Simulation summary

compound; space group; case; method; remark; mean electron effective mass [electron masses]; measured
BIn3N4; Cm; -; mBJ; -; 0.17; -
BaCaHf2O6; P4/mmm; with the lattice vectors of BaSrHf2O6; mBJ; -; 0.60; -
antifluorite Mg2Ge; Fm-3m; at 1.5 GPa; LDA; doubtful: the gap is so narrow that the bands may be inverted; 0.22; Mg2Ge (CaF2 type, Fm-3m) at ambient pressure: electron mass 0.18 m_e (lowest conduction subband at X)
In4N5Y; I4/m; biaxially strained by +1.5% in the (001) plane, cell otherwise fixed; PBEsol; -; 0.09; -